Formula & Symmetry & System & Theory & Density of states within about 0.4 eV of the Fermi level [states/eV per atom] \\
\hline
Cr3B4 & Immm & - & rev-vdW-DF2 & 0.672 \\
Ti8C4NO3 & R-3m & Si-for-C substitution (SiC) (site 1 of 2), 6.25% Si doping & GGA-PBEsol & 0.382 \\